First-principles data

Within r2SCAN, pyromorphite (lead chlorophosphate) is found to have a bulk/shear modulus ratio of 1.98, a longitudinal wave speed cL of 3.70 km s⁻¹, a shear wave velocity of 2.03 km s⁻¹, a Debye-averaged speed of sound of 2.27 km s⁻¹, a Debye characteristic temperature of 272 K and an amorphous limit of the lattice thermal conductivity of 0.70 W m-1 K-1.

PdNi4Ti [F-43m, cubic] was studied in r2SCAN (remark: metallic, and in good metals electrons carry most of the heat), where its bulk/shear modulus ratio equals 2.05, its longitudinal wave speed cL equals 6.18 km s⁻¹, its shear wave velocity equals 3.36 km s⁻¹, its Debye-averaged speed of sound equals 3.75 km s⁻¹, its Debye characteristic temperature equals 488 K and its amorphous limit of the lattice thermal conductivity equals 1.4 W m-1 K-1.

MgZr3Co8 [R3m] was studied in r2SCAN (remark: metallic, and in good metals electrons carry most of the heat), where its bulk/shear modulus ratio equals 3.82, its longitudinal wave speed cL equals 5.11 km s⁻¹, its shear wave velocity equals 2.25 km s⁻¹, its Debye-averaged speed of sound equals 2.54 km s⁻¹, its Debye characteristic temperature equals 317 K and its amorphous limit of the lattice thermal conductivity equals 0.94 W m-1 K-1.

Within r2SCAN, Au5PdCa [I-4m2, tetragonal] (remark: metallic, and in good metals electrons carry most of the heat) is found to have a bulk/shear modulus ratio of 4.18, a longitudinal wave speed cL of 3.38 km s⁻¹, a shear wave velocity of 1.44 km s⁻¹, a Debye-averaged speed of sound of 1.62 km s⁻¹, a Debye characteristic temperature of 181 K and an amorphous limit of the lattice thermal conductivity of 0.49 W m-1 K-1.

Ca2FeIr4Si3 [P-4m2] was studied in r2SCAN (remark: metallic, and in good metals electrons carry most of the heat), where its bulk/shear modulus ratio equals 2.36, its longitudinal wave speed cL equals 5.12 km s⁻¹, its shear wave velocity equals 2.66 km s⁻¹, its Debye-averaged speed of sound equals 2.98 km s⁻¹, its Debye characteristic temperature equals 346 K and its amorphous limit of the lattice thermal conductivity equals 0.89 W m-1 K-1.

Within r2SCAN, Al3GaN4 [Pmn21, orthorhombic] is found to have a bulk/shear modulus ratio of 1.63, a longitudinal wave speed cL of 9.68 km s⁻¹, a shear wave velocity of 5.63 km s⁻¹, a Debye-averaged speed of sound of 6.24 km s⁻¹, a Debye characteristic temperature of 845 K and an amorphous limit of the lattice thermal conductivity of 2.4 W m-1 K-1.

FeBi2CaO6 [R3, rhombohedral] was studied in r2SCAN+U, where its bulk/shear modulus ratio equals 2.73, its longitudinal wave speed cL equals 4.80 km s⁻¹, its shear wave velocity equals 2.38 km s⁻¹, its Debye-averaged speed of sound equals 2.67 km s⁻¹, its Debye characteristic temperature equals 331 K and its amorphous limit of the lattice thermal conductivity equals 0.92 W m-1 K-1.

C7H6HgI2N2 [P21/c, monoclinic] was studied in r2SCAN+rVV10, where its bulk/shear modulus ratio equals 2.80, its longitudinal wave speed cL equals 2.22 km s⁻¹, its shear wave velocity equals 1.09 km s⁻¹, its Debye-averaged speed of sound equals 1.23 km s⁻¹, its Debye characteristic temperature equals 149 K and its amorphous limit of the lattice thermal conductivity equals 0.41 W m-1 K-1.

CaMn2P4O14 [P1, triclinic] was studied in r2SCAN+U, where its bulk/shear modulus ratio equals 2.00, its longitudinal wave speed cL equals 5.46 km s⁻¹, its shear wave velocity equals 2.99 km s⁻¹, its Debye-averaged speed of sound equals 3.33 km s⁻¹, its Debye characteristic temperature equals 409 K and its amorphous limit of the lattice thermal conductivity equals 1.1 W m-1 K-1.

Zr4N3 [C2/m, monoclinic] was studied in r2SCAN (remark: metallic, and in good metals electrons carry most of the heat), where its bulk/shear modulus ratio equals 1.70, its longitudinal wave speed cL equals 7.35 km s⁻¹, its shear wave velocity equals 4.22 km s⁻¹, its Debye-averaged speed of sound equals 4.69 km s⁻¹, its Debye characteristic temperature equals 581 K and its amorphous limit of the lattice thermal conductivity equals 1.5 W m-1 K-1.

Within r2SCAN, Nb2BaF12 [P1, triclinic] is found to have a bulk/shear modulus ratio of 2.54, a longitudinal wave speed cL of 2.82 km s⁻¹, a shear wave velocity of 1.43 km s⁻¹, a Debye-averaged speed of sound of 1.60 km s⁻¹, a Debye characteristic temperature of 188 K and an amorphous limit of the lattice thermal conductivity of 0.49 W m-1 K-1.

Within r2SCAN, CsSb2O8P [C2/m, monoclinic] is found to have a bulk/shear modulus ratio of 1.71, a longitudinal wave speed cL of 5.73 km s⁻¹, a shear wave velocity of 3.29 km s⁻¹, a Debye-averaged speed of sound of 3.65 km s⁻¹, a Debye characteristic temperature of 429 K and an amorphous limit of the lattice thermal conductivity of 1.1 W m-1 K-1.

ZnNb2Ta [P4mm, tetragonal] was studied in r2SCAN (remark: metallic, and in good metals electrons carry most of the heat), where its bulk/shear modulus ratio equals 3.25, its longitudinal wave speed cL equals 4.74 km s⁻¹, its shear wave velocity equals 2.22 km s⁻¹, its Debye-averaged speed of sound equals 2.49 km s⁻¹, its Debye characteristic temperature equals 289 K and its amorphous limit of the lattice thermal conductivity equals 0.77 W m-1 K-1.

AgCoSe4 [P2/m] was studied in r2SCAN (remark: metallic, and in good metals electrons carry most of the heat), where its bulk/shear modulus ratio equals 1.50, its longitudinal wave speed cL equals 3.80 km s⁻¹, its shear wave velocity equals 2.26 km s⁻¹, its Debye-averaged speed of sound equals 2.50 km s⁻¹, its Debye characteristic temperature equals 271 K and its amorphous limit of the lattice thermal conductivity equals 0.61 W m-1 K-1.

Within r2SCAN+U, ScIn2CrO6 [R3] is found to have a bulk/shear modulus ratio of 2.23, a longitudinal wave speed cL of 7.07 km s⁻¹, a shear wave velocity of 3.75 km s⁻¹, a Debye-averaged speed of sound of 4.19 km s⁻¹, a Debye characteristic temperature of 550 K and an amorphous limit of the lattice thermal conductivity of 1.6 W m-1 K-1.

SnNb2Ti3 [Cmmm, orthorhombic] was studied in r2SCAN (remark: metallic, and in good metals electrons carry most of the heat), where its bulk/shear modulus ratio equals 2.40, its longitudinal wave speed cL equals 5.49 km s⁻¹, its shear wave velocity equals 2.84 km s⁻¹, its Debye-averaged speed of sound equals 3.18 km s⁻¹, its Debye characteristic temperature equals 362 K and its amorphous limit of the lattice thermal conductivity equals 0.91 W m-1 K-1.